[r²SCAN+rVV10] eulytite (bismuth orthosilicate): density = 6.87 g/cm3, energy relative to competing phases = -18 meV atom⁻¹, cohesive energy (E_coh) = 5.32 eV atom⁻¹; vs lab value: density = 6.6 g/cm³ (eulytite, 298 K)
[r²SCAN+U+rVV10] Ba2CuScO4 [P4/mmm]: average volume per atom = 16.8 Å³/atom